Simulation summary

Task: estimate the GGA-PBEsol result for the cobalt phosphosulfide (001) surface (P21/c) (film thickness 13.3 Å).
Answer: work function 4.93 eV

Q: What does HSE06 give for Zn5Hg2Te7 (Cm)?
A: The formation energy is -0.51 eV per atom.

Task: estimate the HSE06 result for a Te substitutional on Sb (site 4 of 4) in Al3PSb2 (Pm) (substituted fraction x = 1/16).
Answer: calculated widest gap near the Fermi level 1.232 eV and calculated gap between filled and empty levels 0.000 eV

Task: estimate the WC result for Sr4Zn2As2BiSb (Cm).
Answer: formation energy -0.92 eV per atom

Q: What does r²SCAN give for a Zn substitutional on B in tetragonal sodium borohydride (P42/nmc) (substituted fraction x = 1/8)?
A: The substitution energy is 4.71 eV.

Q: What does r²SCAN give for the Al3CoRh2 (101) surface (P4/mmm) (film thickness 11.1 Å) (remark: doubtful)?
A: The work function is 4.01 eV.

Q: What does r²SCAN give for the Cu3ScY2 (101) surface (P4/mmm) (film thickness 12.7 Å)?
A: The density of states within about 0.2 eV of the Fermi level is 0.645 states/eV per atom.

Q: What does r2SCAN+rVV10 give for Ti2Mo3S5Se5 (Cm)?
A: The density is 5.125 g/cm³, the mean distance to the nearest neighbour is 2.422 Å, the lattice constant a is 13.81 Å, the lattice constant b is 3.334 Å, the lattice constant c is 13.24 Å and the β of the conventional cell is 93.73 °.

Task: estimate the r²SCAN result for the calcium nitride fluoride (001) surface (Fd-3m) (film thickness 9.9 Å).
Answer: electron affinity 1.35 eV

Task: estimate the r2SCAN+D3(BJ) result for SnAl2Sr3O9 (P-3m1) (remark: doubtful: the average over energy may be far from the value at the Fermi level itself, and can even change the other way).
Answer: density of states within about 0.4 eV of the Fermi level 0.574 states/eV per atom

Task: estimate the PBEsol+U result for uranium oxyselenide (P4/nmm) (remark: doubtful).
Answer: density of states within about 0.2 eV of the Fermi level 0.014 states/eV per atom

Task: estimate the GGA-PBEsol result for Cu5Ag2Pt (Cm).
Answer: volume 13.3 Å³ per atom

Q: What does rSCAN give for Zn substituting for Mo (site 1 of 2) in MoN (P63/mmc) (25% Zn)?
A: The density of states within about 0.4 eV of the Fermi level is 0.254 states/eV per atom.

Q: What does r²SCAN give for a N substitutional on O (site 6 of 6) in MnI2O6 (P21) (8.33% N doping) (remark: not the ground state)?
A: The net spin moment of the cell is 9 μB and the largest spin moment on one atom is 4.456 μB.

Q: What does r2SCAN+D4 give for a Te substitutional on P (site 2 of 2) in Mg2NaKP2 (P4mm) (substituted fraction x = 1/8) (remark: doubtful: the moment doesn't fit the electron count, so bands are partly filled on this k-mesh)?
A: The net spin moment of the cell is 0.852 μB and the largest spin moment on one atom is 0.061 μB.

Task: estimate the TM result for neutral Ga on the Y site in Ga7PdY2 (P-4m2) (supercell size: 30 atoms).
Answer: density of states within about 0.4 eV of the Fermi level 0.309 states/eV per atom

Task: estimate the PBEsol+D3(BJ) result for the BiSrLi (100) surface (P4/nmm) (film thickness 12.0 Å).
Answer: ionization potential 3.45 eV

Task: estimate the HSE06 result for a neutral Ti vacancy in Ti2MnO4 (I41/amd) (supercell size: 28 atoms) (remark: doubtful).
Answer: net spin moment of the cell 16 μB and largest spin moment on one atom 4.458 μB

Task: estimate the HSE06 result for a slab cut parallel to the (110) plane of Ti2CO (film thickness ~8 Å).
Answer: density of states within about 0.2 eV of the Fermi level 0.229 states/eV per atom

Q: What does r²SCAN give for Y2Pt6Si (R-3m)?
A: The lattice constant a is 5.618 Å, the lattice constant c is 17.37 Å, the density is 14.44 g/cm³, the mean distance to the nearest neighbour is 2.512 Å and the shortest distance between two atoms is 2.392 Å.

Task: estimate the r²SCAN result for the LaBaTe2 (10-10) surface (R-3m) (film thickness 5.4 Å).
Answer: calculated band gap 0.00 eV

Task: estimate the r²SCAN result for In substituting for Al (next to 1 N) in Al6C3N2 (R-3m) (16.7% In).
Answer: lattice constant a 3.305 Å, lattice constant c 41.63 Å, mean distance from the doped site to its nearest neighbour 2.105 Å and change in volume per atom 6.538 %

Task: estimate the GGA-PBEsol result for an As substitutional on Se in Mn2Sr2OSe2F2 (I4/mmm) (substituted fraction x = 1/8).
Answer: substitution energy 1.10 eV

Q: What does r2SCAN+D3(BJ) give for a Te substitutional on Ta in LiNbO3-type lithium tantalate (7.14% Te doping)?
A: The net spin moment of the cell is 1 μB and the largest spin moment on one atom is 0.166 μB.